HSE06@PBE predicts that the (10-10) surface of wurtzite AlAs (P63mc) (14.0 Å film) has an electron affinity of 3.54 eV. In experiments on AlAs (F-43m), the electron affinity is 3.5 eV (approximate value).
HSE06 gives a Li<sub>2</sub>ClBr(11-20) slab (P3m1) (thickness t = 16.0 Å) an electron affinity of 1.57 eV.
PBE+D3(BJ) predicts that the (001) surface of LiAlO2 (P41212) (6.3 Å film) has an electron affinity of 2.48 eV.
WC predicts that the (11-20) surface of Ga3AlAs4 (P3m1) (8.0 Å film) has an electron affinity of 3.79 eV.